Simulation summary

Formula & Space group & Functional & E$_{f}$ [eV per atom] \\
\hline
In$_{3}$Al$_{2}$N$_{5}$ & No. 119 & r2SCAN+D4 & -0.68 \\